PBEsol with a finer k-mesh on r²SCAN+rVV10 geometries run on ferroelectric o-phase (Pca21) Hf0.5Zr0.5O2 (001) layer between two grounded O-terminated IrO2 (100) contacts, 8 cation planes thick, ordered alloy, rutile IrO2 strained to fit the film, abrupt single-domain model, polarization counted from cubic fluorite, with 1/2 O added and 1/2 H added for each outermost cation at its top interface, polarized away from the top interface (remark: not checked against measurements; the reference film became distorted at an interface; includes any change in the interface's reconstruction) finished: reaction energy for hydroxylating the stoichiometric interface from O2 and H2 at 0 K, uncorrected = -0.85 eV per OH added